Calculated properties

At the PBEsol level, LuO2 (No. 12) shows a bulk modulus of 171 GPa.